DFT results

Pb₄S₂Se₃Sn₄Te₃ (space group P2/m)
functional: PBE0
remark: doubtful: it includes the strain energy of another functional's geometry
mixing energy relative to Pb₂Sn₂SSe₃ and Pb₂Sn₂STe₃ in the R3̄m structure: 18.73 meV per atom